Simulation summary

Formula & Space group & System & Functional & Remark & Substitutional energy [eV] \\
\hline
TaHfSe3Te & P3m1 & I dopant on a Te site (ITe), 1 in 4 & vdW-DF3-opt2 & doubtful: it includes the strain energy of another functional's geometry & -0.72 \\